DFT results

triclinic MgCr<sub>2</sub>F<sub>12</sub> [P-1] was studied in r2SCAN+U+rVV10, where its maximum phonon wavenumber equals 801 cm^-1, its highest zone-centre LO frequency equals 801 cm^-1, its phonon band center equals 338 cm^-1, its first-moment Debye temperature equals 649 K, its max. phononic bandgap width equals 37 cm^-1 and its vibrational zero-point energy equals 62.9 meV per atom. Within r²SCAN, tetragonal LaRu<sub>2</sub>Ge<sub>2</sub> [I4/mmm] is found to have a maximum phonon wavenumber of 284 cm^-1, a phonon band center of 170 cm^-1, a first-moment Debye temperature of 327 K, a max. phononic bandgap width of 13 cm^-1, a vibrational zero-point energy of 31.7 meV per atom and a specific isochoric heat capacity c<sub>v</sub> at T = 298 K of 0.240 kJ/(kg K). Within r2SCAN+rVV10, hexagonal RbCuCl<sub>3</sub> [P6<sub>3</sub>/mmc] (remark: has imaginary modes; may be too low, without LO-TO splitting) is found to have a maximum phonon wavenumber of 268 cm^-1. Within r²SCAN, tetragonal La<sub>3</sub>Si<sub>6</sub>N<sub>11</sub> [P4bm] is found to have a maximum phonon wavenumber of 1163 cm^-1, a highest zone-centre LO frequency of 1163 cm^-1, a phonon band center of 506 cm^-1, a first-moment Debye temperature of 971 K, a max. phononic bandgap width of 94 cm^-1 and a vibrational zero-point energy of 94.2 meV per atom. tetragonal Cu<sub>2</sub>BeSnTe<sub>4</sub> [I-4] was studied in r2SCAN+rVV10, where its maximum phonon wavenumber equals 445 cm^-1, its highest zone-centre LO frequency equals 437 cm^-1, its phonon band center equals 158 cm^-1, its first-moment Debye temperature equals 304 K, its max. phononic bandgap width equals 203 cm^-1 and its vibrational zero-point energy equals 29.4 meV per atom. Within r²SCAN, cubic CuVO<sub>3</sub> [Im-3] (remark: has imaginary modes; may be too low, without LO-TO splitting) is found to have a maximum phonon wavenumber of 655 cm^-1. Within r2SCAN+rVV10, Hg3SeS2 [Cmc21] (remark: may be too low, without LO-TO splitting) is found to have a maximum phonon wavenumber of 279 cm^-1. trigonal Li<sub>2</sub>Pt(OH)<sub>6</sub> [P-3] was studied in r2SCAN+rVV10, where its maximum phonon wavenumber equals 3632 cm^-1, its highest zone-centre LO frequency equals 3632 cm^-1, its phonon band center equals 917 cm^-1, its first-moment Debye temperature equals 1760 K, its max. phononic bandgap width equals 2271 cm^-1 and its vibrational zero-point energy equals 170.6 meV per atom. Cr2ZrO8 [Pmn21] was studied in r²SCAN, where its maximum phonon wavenumber equals 1091 cm^-1, its highest zone-centre LO frequency equals 1090 cm^-1, its phonon band center equals 408 cm^-1, its first-moment Debye temperature equals 782 K, its max. phononic bandgap width equals 348 cm^-1 and its vibrational zero-point energy equals 75.8 meV per atom. monoclinic C<sub>2</sub>H<sub>5</sub>N<sub>3</sub>OS [P2<sub>1</sub>/c] was studied in r2SCAN+rVV10, where its maximum phonon wavenumber equals 3541 cm^-1, its highest zone-centre LO frequency equals 3541 cm^-1, its phonon band center equals 1092 cm^-1, its first-moment Debye temperature equals 2094 K, its max. phononic bandgap width equals 1324 cm^-1 and its vibrational zero-point energy equals 203.0 meV per atom. orthorhombic Bi<sub>2</sub>MgO<sub>5</sub> [Cmcm] was studied in r²SCAN (remark: has imaginary modes; may be too low, without LO-TO splitting), where its maximum phonon wavenumber equals 582 cm^-1. cubic Cu<sub>3</sub>CdTi<sub>4</sub>O<sub>12</sub> [Im-3] was studied in r²SCAN, where its maximum phonon wavenumber equals 762 cm^-1, its phonon band center equals 345 cm^-1, its first-moment Debye temperature equals 662 K, its max. phononic bandgap width equals 108 cm^-1, its vibrational zero-point energy equals 64.2 meV per atom and its specific isochoric heat capacity c<sub>v</sub> at T = 298 K equals 0.565 kJ/(kg K).